Simulation summary

amorphous In-Ga-Zn oxide (In:Ga:Zn = 1:1:4), O atom (bonded to 1 In, 1 Ga and 2 Zn at 1.84 to 2.11 Å), defect-free, quenched sample 4 by HSE06 on r2SCAN geometries (remark: such values missed their lab check; a learned potential made the glass) → ¹⁷O quadrupolar coupling constant C_Q -1.73 MHz
SiH2Cl2 adsorbed on bare amorphous InGaZnO4, coverage 0.86 per nm², reacted: split into SiH2Cl (on O and Zn) and Cl (on Ga), 1 Si-Cl bond opened by ωB97M-V//r2SCAN+rVV10 (remark: not checked against measurements; one small patch, and a learned potential made the glass; other products may be lower) → adsorption energy of the reacted state relative to the gas-phase molecule (negative if exothermic) -2.99 eV
diamond cubic elemental silicon, interstitial sodium atom (Na_i) by DD-RSH-CAM + a hydrogenic model with r2SCAN's band mass (remark: a lower state may be missing; this method missed its lab check) → ε(0/+) − Ev 1.06 eV, donor ionization energy (0/+) 0.03 eV; vs measured: Si (Fd-3m): defect level below the conduction band 0.032 eV (for Na, donor, interstitial, implanted, annealed 720 C), defect level below the conduction band 0.032 eV (for Na, donor, interstitial, ion-implanted, annealed 670 C)
bare Cu(111) surface, HfCl4 adsorbed on a full inhibitor layer of 1-hexyne (bound by BuCCH → C6H9* + ½ H2; 6.1 per nm²), less one molecule per cell,, 1.48 nm² supercell by r2SCAN+rVV10 (remark: not checked against measurements; the adsorbed precursor has a lower state, perhaps behind a barrier) → energy change on adsorption of the intact molecule (negative if bound) -0.55 eV
gas-phase dissociative electron attachment e⁻ + Si(nBu)F3 → SiF3 + nBu⁻ by r2SCAN-D4//ωB97X-D3(BJ) (remark: not checked against measurements) → thermochemical threshold at 0 K 4.07 eV
Os (osmium) (P6_3/mmc), freestanding 1.1 nm thick membrane with (11-20) surface orientation, made, 8-atomic-layer-thick film by r²SCAN (remark: the relaxation wasn't fully converged; magnetic here, unlike the bulk, perhaps spuriously; functionals differ widely on its moments) → N(EF) 0.931 states/(eV atom)
β polymorph of Ga2O3 (C2/m) with 9.5×10²⁰ antimony atoms per cm³ in place of 2.5% of its gallium atoms, neutral dopant in a periodic supercell, site coordinated by 6 O, undoped r2SCAN lattice parameters, Cs site symmetry, without SOC by LAK on r2SCAN geometries (remark: not checked against measurements; the conduction band edge is ill-defined) → energy of the lowest split conduction-band-edge level in the doped crystal relative to the undoped edge -1.020 eV, unfolded spectral weight of the lowest component of the split conduction band minimum 37 %, ΔE of the second-lowest split CBM level (doped minus undoped) 0.411 eV, CB-edge spectral weight in the 2nd-lowest split level 63 %
monoclinic hafnium(IV) oxide (P2_1/c), interstitial iron atom (Fe_i), charge +2, spin 2, about Ci symmetry, nucleus: Fe with 4 O at 1.94 to 1.98 Å and 2 Hf at 2.54 Å, part of the defect and with the most spin by HSE (remark: transition-metal guests' couplings missed their lab check; the orbital term is left out, and may be large) → smallest-magnitude eigenvalue of the iron-57 hyperfine A-tensor -5.26 MHz, principal component of the ⁵⁷Fe hyperfine tensor (second largest in magnitude) -9.11 MHz, ⁵⁷Fe HFC tensor eigenvalue of greatest magnitude -23.0 MHz, core-electron contribution to the iron-57 contact hyperfine constant -29.9 MHz
the reaction COH* → OH* + C* on Mo(111) by r2SCAN+rVV10//rev-vdW-DF2 (remark: not checked against measurements) → ΔEr (each adsorbed species calculated separately) -1.35 eV
theta-Al2O3 (100) slab model (space group C2/m, 6 cation layers, no substrate), hkl for a 11.8 × 2.9 × 5.6 Å cell, 2×1 in-plane cell, +2 HCl per face per 33 Å² by r2SCAN+rVV10 (remark: not checked against measurements; some molecules are loosely bound and turn easily; sensitive to the arrangement of H; the k-mesh can miss a band edge) → mean ionization potential (IP) of the top and bottom surfaces 8.32 eV, electron affinity averaged over both surfaces 3.58 eV, computed electronic band gap (counting any surface states) 4.74 eV
CaF2-type nickel disilicide, no grain boundaries, completely diffuse surface scattering, orientation average by r2SCAN + a Boltzmann size-effect model (remark: not checked against measurements; its bulk resistivity comes from a calculation that missed its lab check) → ρ(295 K) of a square wire, w = h = 5 nm 40.2 μΩ cm, ρ(295 K) of a square wire, w = h = 10 nm 25.9 μΩ cm, ρ(295 K) of a square wire, w = h = 20 nm 18.5 μΩ cm, ρ(295 K) of a square wire, w = h = 50 nm 14.1 μΩ cm
Pd7P3 (R-3) by RPBE//rev-vdW-DF2 (remark: not checked against measurements; counts from a falsely ferromagnetic state of an element) → formation free energy at 200 °C with harmonic phonons, referenced to solid Pd and black phosphorus -0.496 eV per atom, formation free energy at 300 °C with harmonic phonons, referenced to solid Pd and black phosphorus -0.499 eV per atom, formation free energy at 400 °C with harmonic phonons, referenced to solid Pd and black phosphorus -0.503 eV per atom
H-transfer step from adsorbed CHCHCCHCHO to the Ru(0001) surface, CHCHCCHCHO* → CCHCCHCHO* + H* by harmonic transition-state theory on rev-vdW-DF2 (remark: this method missed its lab check on barriers) → log10 of the rate constant of the forward reaction in s⁻¹ at 200 °C 10.2, log10 of the rate constant of the forward reaction in s⁻¹ at 300 °C 10.7, log10 of the rate constant of the forward reaction in s⁻¹ at 400 °C 11.2, log10 of the reverse rate constant in s⁻¹ at 300 °C, per site at unit coverages 7.9
anatase TiO2 with 2 Hf for Ti in 8 formula units, one quasi-random cell, stress-free, space group P-1, the ideal anatase cell's axes a ≤ b by GGA-PBEsol (remark: not checked against measurements; functionals give different space groups) → a-axis length 3.817 Å, length of lattice vector b 3.823 Å, lattice constant c 9.848 Å, volume per formula unit 35.92 Å³, maximum absolute deviation of the lattice angles α, β, γ from 90° 0.1 deg
pristine Rh(111), O atom (bonded to C, and to Rh of the surface; accepting an H bond from O) of intact adsorbed acetylacetone (enol), surface coverage 1.01 nm⁻² by PBEsol ΔSCF on r2SCAN+rVV10 geometries (remark: its lab check passed, but had no case like this) → O 1s BE (vs. EF, one-point calibration to experiment) 530.55 eV
the gas-phase reaction TaCl2(OiPr)3 → TaCl2(OiPr)2 + OiPr by ωB97M(2)//PBE0-D3(BJ) (remark: not checked against measurements) → BDE at 298 K 440.6 kJ/mol
H2O adsorbed on the (10-10) face of β-Si3N4 carrying 4.5 × 10¹⁴ cm⁻² NH2 and 4.5 × 10¹⁴ cm⁻² NH, intact molecule, surface coverage 0.76 nm^-2 by r2SCAN+rVV10 → total Bader charge summed over the adsorbate atoms, net of nuclear charge -0.04 e, change in vacuum level on adsorption 0.15 eV
TiSi2 (Fddd), randomly placed interstitial C atoms, 6.2 per 100 lattice sites by LDA on PBEsol geometries (remark: a cell changed shape, which a film might not allow) → N(EF) 0.30 states/(eV atom)
TiO2 anatase, film with 0% equibiaxial strain in the (100) plane, I41/amd symmetry, axes labeled as in undistorted anatase by GGA-PBEsol (remark: not checked against measurements) → a-axis length 3.770 Å, length of lattice vector b 3.770 Å, lattice constant c 9.553 Å, volume per formula unit 33.94 Å³
Ti2GaC MAX phase (P6_3/mmc), crystal structure from r2SCAN by HSE → average Fermi velocity 6.39 ×10⁵ m/s
rearranged form of amorphous SiO2 with OH, recoil ejection of O from the surface, kick along the outward normal to the O atom, which has 2 O-Si bonds to the surface and lies 1.59 Å below the highest atom, 1.45 nm² cell at 0 K by r2SCAN molecular dynamics (remark: not checked against measurements; a learned potential made the glass) → est. post-escape outward K.E. of O (recoil energy 12.58 eV) 1.14 eV, est. post-escape outward K.E. of O (recoil energy 13.34 eV) 2.25 eV
GaN (wurtzite), Sc content 50% of cation sites, (0001)-oriented film at +2% biaxial strain, single Ga24Sc24N48 special quasirandom structure, monodomain by r2SCAN+rVV10 (remark: not checked against measurements) → piezoelectric coefficient e33 3.75 C/m², piezoelectric coefficient e31 -0.64 C/m², piezoelectric coefficient e15 -0.10 C/m², piezoelectric modulus e31,f of a laterally clamped film -4.41 C/m²
the reaction SiH3SiH2SiH2* → SiH2SiH2* + SiH3* on Ru/Si-terminated CsCl-type RuSi(110) by RPBE//rev-vdW-DF2 (remark: an adsorbate has partly split; the saddle has no imaginary mode on a rigid slab; an earlier saddle may be higher; further bonds break past the saddle) → activation energy from the adsorbed reactant 1.20 eV
acetic acid adsorbed on AlN(0001), with NH2 on three in four of the top Al atoms and NH3 on the rest, intact molecule, surface coverage 1.00 nm^-2 by HSE06-D3//r2SCAN+rVV10 (remark: not checked against measurements; the slab has an unscreened polarization field; at best metastable, as a reacted form is lower in r2SCAN+rVV10) → E_ads (negative for stable adsorption) -0.60 eV
ligand-exchange pathway from MoF6 + AlI3 to MoF5I + AlFI2 in the gas phase by PW6B95-D3(BJ)//ωB97X-D3(BJ) (remark: not checked against measurements) → enthalpy change of the reaction at 298 K -2.4 kJ/mol
gaseous PO2I, name: iododioxophosphorus by r2SCAN-D4//ωB97X-D3(BJ) (remark: not checked against measurements) → VIE 10.60 eV, adiabatic ionization potential 10.50 eV, vertical electron affinity EA_v 1.06 eV, adiabatic electron affinity Eea 2.50 eV, VDE (anion) 3.40 eV
otherwise H-covered Si(001)-2×1, with one C atom in the nearest like top site that isn't bonded to the site, reaction SiHCl3(g) → SiHCl2* + Cl* (dissociative adsorption) at the two atoms of one dimer (bare Si and bare Si), 2.36 nm² cell by transition-state theory on rev-vdW-DF2//r2SCAN+rVV10 (remark: r2SCAN+rVV10 missed its lab check on barriers) → log10[k(800 °C)/s⁻¹], starting from the adsorbed state 10.7, log10[k(1000 °C)/s⁻¹], starting from the adsorbed state 10.8
gas-phase dissociative electron attachment e⁻ + ZnCl2(py) → ZnCl(py)⁻ (as loosely held pieces) + Cl, py: pyridine by r2SCAN-D4//ωB97X-D3(BJ) (remark: not checked against measurements) → thermochemical threshold at 0 K 3.06 eV
gas-phase dissociative ionization e⁻ + Ge(CH2SiMe3)Cl3 → GeCl3⁺ + CH2SiMe3 + 2 e⁻ by ωB97M-V//ωB97X-D3(BJ) (remark: not checked against measurements) → thermochemical threshold at 0 K 11.91 eV
surface decomposition of CH3C(CH3)N* to CH3C(CH2)N* + H* on the Al termination of Al3Ta(110) by rev-vdW-DF2 (remark: not checked against measurements) → ΔEr (each adsorbed species calculated separately) 0.64 eV
polar orthorhombic (Pca21) Hf0.5Zr0.5O2 with Ti on 6.25% of the cation sites, (001) film at -1% biaxial strain, one quasi-random Hf15Zr15Ti2O64 cell, uniform polarization reversal through the tetragonal structure by DFT-LDA (remark: the same calculation in r2SCAN+rVV10 missed its lab check; real films switch at far lower fields) → intrinsic Ec from the steepest slope of the path (forward) 13.0 MV/cm, Ec,int from the path's maximum slope, backward direction 14.8 MV/cm
amorphous In-Ga-Zn oxide (In:Ga:Zn = 2:1:1), O atom (bonded to 2 In, 1 Ga and 1 Zn; 3.84 Å from the defect) at interstitial H (charge -1; as H on metal; nearest metals In at 1.8 Å, Ga at 2.6 Å, Zn at 2.7 Å, Zn at 2.7 Å and In at 2.7 Å) by r²SCAN (remark: such values missed their lab check; a learned potential made the glass; usually not the lowest form at this charge; includes a lasting rearrangement of the glass) → ¹⁷O quadrupolar coupling constant C_Q -2.09 MHz, asymmetry parameter of the nuclear quadrupole interaction 0.49